Simulation summary

Compound & Space group & Functional & Remark & Mixing energy relative to Sc$_2$IrPd and Sc$_2$IrNi in the P4/mmm structure [meV per atom] \\
\hline
Sc6Ir3NiPd2 & Cmmm & optB88-vdW & doubtful: it includes the strain energy of another functional's geometry & 6.584 \\